Calculated properties

We ran ωB97X-D3(BJ) on the reactant complex of the gas-phase protolysis IrF6 + CH3C(O)OH → Ir(CH3C(O)O)F5 + HF (quartet) and found that its distance between the Ir and F atoms whose bond is broken in the reaction is 2.01 Å, its MBO(Ir–F) for the bond broken during the reaction is 0.46, its distance between the H and O atoms whose bond is broken in the reaction is 1.15 Å, its MBO(H–O) for the bond broken during the reaction is 0.58, its Ir–O separation for the bond created by the reaction is 3.72 Å and its bond order (Mayer) of the Ir–O bond formed on going from reactants to products is 0.00.